Computed values

Q: What does r²SCAN molecular dynamics give for the recoil ejection of Cu from the surface of bare Cu(110) surface (kick 50° from the outward normal at a random open azimuth to the outermost Cu atom with 7 Cu-Cu bonds to the surface, 0.72 nm² cell at 0 K, single trajectory after a 10.89 eV recoil) (remark: may be off, as the trajectory didn't conserve energy well)?
A: The E$_{kin}$,⊥ of the Cu atom at 13.96 fs is 4.30 eV, the E$_{kin}$,⊥ of the Cu atom at 28.53 fs is 3.95 eV, the E$_{kin}$,⊥ of the Cu atom at 43.4 fs is 3.29 eV, the E$_{kin}$,⊥ of the Cu atom at 60.38 fs is 2.64 eV, the E$_{kin}$,⊥ of the Cu atom at 79.55 fs is 1.89 eV and the E$_{kin}$,⊥ of the Cu atom at 103.18 fs is 1.11 eV.